DFT (LDA) run on YSc5InN7 in Cm, neutral Li interstitial, 28-atom cell, from the pure elements (remark: doubtful: it includes the strain energy of another functional's geometry) finished: defect formation enthalpy ΔH_f = 1.6 eV
DFT-PBEsol run on Ti3Ru2Au in P4/mmm, neutral gold vacancy, pure-element reservoirs, 24-atom supercell finished: defect formation enthalpy ΔH_f = 2.0 eV